Ba2Ca(HPO4)2(H2PO4)2 (P21/c) | r²SCAN | electron m* (∥ b): 0.48 m₀ | electron effective mass along a direction 3° from [10−1]: 0.49 m₀ | conduction-band effective mass 25° off the bc-plane normal: 0.53 m₀
SrHgAl2Br8 (R-3) | r2SCAN+rVV10 | electron effective mass in the ab plane: 0.47 m₀ | electron effective mass along [001]: 1.2 m₀